Calculated properties

Task: estimate the r2SCAN on r2SCAN+rVV10 geometries result for a surface O atom (bonded to 3 Ru, and to Si of the adsorbate; 0.2 Å above the adsorbate-free surface's top heavy atom) beside intact adsorbed Si2Cl6 on Ru(0001) with one hcp-bound O atom per four top-layer Ru atoms (2×2 periodicity) (coverage 0.99 per nm²) (remark: at best metastable, as a reacted form is lower).
Answer: Q_Bader of O (ground state) -1.22 e and atoms-in-molecules (AIM) charge on O with the core vacancy present and its charge counted -0.83 e

Task: estimate the DD-PBE0 on HSE06 geometries result for a defect pair of N replacing O and N replacing O (NO–NO) in monoclinic hafnium oxide (P21/c) (charge +3, spin 1/2, on the O site with 3 Hf at a mean 2.08 Å and the O site with 3 Hf at a mean 2.08 Å, about C1 symmetry, nucleus: N with 1 N at 1.18 Å and 3 Hf at 2.33 to 2.84 Å, part of the defect and with the most spin, mean of 2 alike).
Answer: isotropic ¹⁴N hfcc 5.70 MHz, dipolar hyperfine coupling T of ¹⁴N (A∥ = A_iso + 2T) 21.7 MHz, C_Q(¹⁴N) 4.09 MHz and net spin within the atom's Voronoi cell 0.395 electrons

Task: estimate the r2SCAN-D4//ωB97X-D3(BJ) result for the gas-phase silylation In(CH3)3 + SiHCl3 → In(SiCl3)(CH3)2 + CH4 (remark: not checked against measurements).
Answer: enthalpy change from reactants to products at 298 K -63.2 kJ mol⁻¹

Task: estimate the PBEsol (partly with r2SCAN force constants) + T-matrix and Boltzmann transport result for V_Ga in corundum-type gallium oxide (charge -3, no free-carrier scattering, 1e20 defects/cm³) (remark: the same calculation in r2SCAN missed its lab check on dopants that give free carriers; the defect's scattering is probably a little low; the change in the bonds probably reaches beyond the atoms calculated; a lower structure may have been missed; this charge state may not be the stable one).
Answer: lattice thermal conductivity perpendicular to the c axis at 300 K 12.3 W/m·K and lattice contribution to the thermal conductivity in the c direction at 300 K 12.6 W/m·K

Task: estimate the r2SCAN with spin–orbit coupling result for B2Ir5Mg2Si (P4/mbm) (r2SCAN structure).
Answer: resistivity–mean free path product for transport along a, constant-λ approximation 42.4 ×10⁻¹⁶ Ω m², resistivity–mean free path product for transport along c, constant-λ approximation 17.5 ×10⁻¹⁶ Ω m² and ρλ (constant λ, from direction-averaged σ) 28.7 ×10⁻¹⁶ Ω m²

Q: What does DD-PBE0 on HSE06 geometries give for a defect pair of P replacing Si and O replacing N (PSi–ON) in β-silicon nitride (charge -1, spin 1/2, on the N site with 3 Si at a mean 1.73 Å, about C1 symmetry, nucleus: N with 2 Si at 1.64 to 1.65 Å, 2.45 Å from the atom with the most spin) (remark: this charge is never the stable one)?
A: The isotropic ¹⁴N hfcc is 35.4 MHz, the dipolar hyperfine coupling T of ¹⁴N (A∥ = A_iso + 2T) is 4.54 MHz, the C_Q(¹⁴N) is -1.34 MHz and the net spin within the atom's Voronoi cell is 0.103 electrons.

Task: estimate the r2SCAN-D4//ωB97X-D3(BJ) result for the gas-phase dissociative electron attachment e⁻ + MoCl2(NMe2) → MoCl(NMe2)⁻ + Cl (remark: not checked against measurements; a ground state's spin is unsure).
Answer: E_th (thermochemical, 0 K) 3.33 eV

Task: estimate the r2SCAN+rVV10 result for one N2 molecule in Si30C10O55H30 model of organosilicate glass (SiCOH) with a methyl-to-silicon ratio of 1:3 (at one cell's lowest site, centred 2.51 Å from the nearest atom of the undisturbed glass, closest contact N to H 2.62 Å) (remark: not checked against measurements; the glass is a bond-switching model; a structure isn't fully relaxed).
Answer: energy of solution from the gas phase (negative if energetically favourable) -0.23 eV and vibrational zero-point contribution to the solution energy E_sol 0.02 eV

Q: What does rev-vdW-DF2 give for the band of the rock of CH3 bonded to N (the 3rd highest in wavenumber of 3 such; 4 modes per cell) at the reacting site after the step Si-H* + HfCp(NMe2)3 → Si-Hf(C5H5)(NMe2)2* + HNMe2 on Si(100)-(2×1), with one H on each dimer atom (1.2 nm² cell) (remark: not checked against measurements; the product may have lower forms)?
A: The IR intensity per cell with the field normal to the surface is 1.1 km/mol.

Task: estimate the r2SCAN result for an O atom (bonded to 2 In and 1 Ga; 2.85 Å from the defect) at an O vacancy (charge +2; the missing O was bonded to 1 In and 2 Ga; nearest metals In at 2.0 Å, Ga at 2.7 Å, Ga at 3.0 Å, Ga at 3.2 Å and Ga at 3.7 Å) in low-density a-InGaZnO4 (ρ = 4.75 g/cm³) (remark: not checked against measurements; a learned potential made the glass; includes a lasting rearrangement of the glass; without the cell's charged background, about 0.2 eV higher per unit of positive charge; with the core hole its sign may differ).
Answer: initial-state O 1s core-level binding energy shift relative to the O average in the defect-free film 0.51 eV and initial-state O 1s core-level shift (CLS) from the same atom's binding energy in the pristine structure 0.07 eV

Task: estimate the LAK on r2SCAN geometries result for an O atom (bonded to 2 In and 2 Zn; 3.68 Å from the defect) at an O vacancy holding one H (charge -1; as H on metal; the missing O was bonded to 2 In, 1 Ga and 1 Zn; nearest metals Zn at 1.8 Å, In at 1.8 Å, Zn at 2.5 Å, In at 2.7 Å and In at 3.5 Å) in amorphous In-Ga-Zn oxide (In:Ga:Zn = 4:1:1) (remark: such values missed their lab check; a learned potential made the glass; it may ionize in a larger cell; metals trap two of the electrons, and in HSE06 such forms are almost never as stable as charge +1).
Answer: ¹⁷O C_Q 1.81 MHz

Task: estimate the optB88-vdW//r2SCAN+rVV10 result for the reaction AsH3 → AsH2* + H* on clean Si0.5Ge0.5(100)-p(2×2) with buckled dimers (1.22 nm² cell) (remark: not checked against measurements; one random arrangement of the alloy).
Answer: reaction energy with the products still adsorbed, referenced to the separated reactants -1.53 eV